PBEsol predicts that Pd7Al3 (C2/m) has a lowest optical phonon at the zone centre (negative if imaginary) of 87.25 cm⁻¹.

MN12-L gives a neutral O vacancy defect (Vac_O) (next to 1 Al and 2 Ta) in ScAlTa2O8 (scandium aluminum tantalum oxide) (#10) (24-atom cell) (remark: doubtful) a calculated widest gap near the Fermi level of 1.428 eV.

mTASK predicts that a neutral Al vacancy defect (Vac_Al) in In2GaAlP4 (indium gallium aluminum phosphide) (#7) (32-atom cell) (remark: doubtful: a label or description may not fit the structure that was computed) has a net spin moment of the cell of 1 μB and a largest spin moment on one atom of 0.144 μB.

PET-OMat-S (machine-learned potential) predicts that a neutral Pt vacancy defect (Vac_Pt) (site 1 of 5) in intermetallic Pt5Ag7 (#6) (36-atom cell, Ag-rich) has a formation energy of 1.35 eV.

SevenNet-0+D3(BJ) (machine-learned potential) predicts that Bi substituting for S (site 2 of 2) in 4H-ZnS (P63mc) (1 in 16) has a substitution energy of 3.34 eV.

HSE06 gives intermetallic Hf3RuZn2 (#123) (remark: doubtful: it includes the strain energy of another functional's geometry) a formation energy of -0.44 eV/atom.

HISS predicts that intermetallic Ag3ZnIn3(0001) surface (#194) (11.1 Å film) has a calculated band gap of 0.00 eV.

PBEsol+SOC predicts that substitutional As on the Te site (As_Te) in KTlTe2 (potassium thallium telluride) (#140) (1 in 16) (remark: doubtful: the moment doesn't fit the electron count, so bands are partly filled on this k-mesh) has a net spin moment of the cell of 0.697 μB, a largest spin moment on one atom of 0.216 μB and a largest orbital moment on one atom, in size of 0.014 μB.

MACE-MPA-0 (machine-learned potential) predicts that substitutional Bi on the Si site (Bi_Si) in Hf2IrSi2 (hafnium iridium silicide) (#12) (1 in 12) has a substitution energy of 3.20 eV.

r²SCAN+rVV10 gives MoOI4 (I4/m) a density of states within about 0.4 eV of the Fermi level of 0.498 states/eV per atom.

r²SCAN+D4 predicts that Ag2CdP2S6 (#15) has a hole mass (harmonic mean over directions) of 1.085 m_e.

r²SCAN+SOC predicts that substitutional As on the Ge site (As_Ge) in BaNi2Ge (barium nickel germanide) (#194) (1 in 8) has a density of states within about 0.4 eV of the Fermi level of 0.666 states/eV per atom.

HSE06 predicts that substitutional Ge on the Bi site (Ge_Bi) in BiAlO3 (bismuth aluminum oxide) (#99) (1 in 8) has a lattice constant a of 3.595 Å, a lattice constant c of 4.564 Å, a mean distance from the doped site to its 4 nearest neighbours of 1.911 Å and a change in volume per atom of 0.050 %.

HSE06 gives Pd2AgZn6 (P-62m) a calculated band gap of 0.00 eV.

HSE06+D3(BJ) predicts that a two-dimensional crystal of InBi2Se4 (indium bismuth selenide) (#166) (1 layer) has a density of states within about 0.2 eV of the Fermi level of 0.662 states/eV per atom.

HISS predicts that a (110)-oriented surface of LaTl5S4 (lanthanum thallium sulfide) (#12) (8.1 Å film) has a calculated smallest direct gap of 2.201 eV.

rev-vdW-DF2 predicts that substitutional Sn on the Ti site (Sn_Ti) in Ti2C (dititanium carbide) (#141) (1 in 16) (remark: doubtful: it includes the strain energy of another functional's geometry) has a substitution energy of 2.40 eV.

r2SCAN predicts that substitutional Ti on the vanadium site (Ti_V) in CaVO2 (calcium vanadium oxide) (#12) (1 in 8) (remark: doubtful) has a net spin moment of the cell of 1 μB.

PBEsol+DMFT predicts that Ba2V3O9 (barium vanadium oxide) (#4) has a largest lasting moment of a d shell in the paramagnet of 0.991 μB and a largest instantaneous moment of a d shell of 1.576 μB.

r2SCAN predicts that substitutional Cd on the Au site (Cd_Au) in intermetallic Y5Rh2Au (#69) (1 in 4) has a density of states within about 0.4 eV of the Fermi level of 0.826 states/eV per atom.

r²SCAN+D3(BJ) gives a two-dimensional crystal of Hf2Zr3Se7Te3 (#8) (1 layer) a formation energy of -1.31 eV/atom.

r2SCAN gives substitutional Cl on the Te site (Cl_Te) in ordered NbSe1.5Te0.5 (#187) (1 in 6) (remark: doubtful: it includes the strain energy of another functional's geometry) a substitution energy of -1.66 eV.

r2SCAN gives a neutral Mn vacancy defect (Vac_Mn) in intermetallic Mn3Ir (#221) (32-atom cell) (remark: doubtful: the cells may differ in a second way, such as a distortion that only some of them made, so their differences needn't come from the stated change) a largest shift of a host atom of 0.215 Å.

v2-sregTM predicts that InAl4P4Sb (#44) has an electron effective mass of 0.40 m_e.

MACE-MPA-0 (machine-learned potential) gives a neutral Yb antisite on the Bi site (Yb_Bi) in intermetallic Yb4Bi3 (#220) (28-atom cell, Yb-rich) a formation energy of 0.09 eV.

MS-PBEl predicts that Pd6TeS5 (#155) has a calculated band gap of 0.00 eV.

MACE-MPA-0 (machine-learned potential) gives substitutional Ag on the Pd site (Ag_Pd) (site 2 of 3) in intermetallic Mg2Pd3Sn2 (#160) (1 in 12) a substitution energy of 1.18 eV.

BEEF-vdW predicts that a neutral Pb vacancy defect (Vac_Pb) (site 1 of 3) in ordered PbS0.8Te0.2 (#71) (30-atom cell, from the pure elements) (remark: doubtful: it includes the strain energy of another functional's geometry) has a formation energy of 1.81 eV.

r²SCAN+D3(BJ)+SOC predicts that a (100)-oriented surface of SrCaSb (strontium calcium antimonide) (#139) (4.8 Å film) (remark: doubtful: it includes the strain energy of another functional's geometry) has a surface energy of 0.65 J/m2.

LDA predicts that a neutral S antisite on the Se site (S_Se) (site 1 of 4) in ZrSSe (#156) (36-atom cell, from the pure elements) (remark: doubtful: it includes the strain energy of another functional's geometry) has a formation energy of -0.44 eV.

PBEsol gives Zr2CrN3 (zirconium chromium nitride) (#71) a lattice constant a of 3.129 Å, a lattice constant b of 4.484 Å, a lattice constant c of 9.283 Å, a density of 7.050 g/cm³, a mean distance to the nearest neighbour of 2.157 Å and a shortest distance between two atoms of 2.137 Å.

PBEsol+DMFT predicts that a two-dimensional crystal of Mn2SnS6 (manganese tin sulfide) (#12) (1 layer) has a largest lasting moment of a d shell in the paramagnet of 3.218 μB and a largest instantaneous moment of a d shell of 3.443 μB.